DFT results

PBEsol, on the structure from r²SCAN+rVV10, of the electrons alone run on cobalt phosphosulfide in #29 finished: refractive index in PBEsol = 4.520, birefringence in PBEsol = 0.009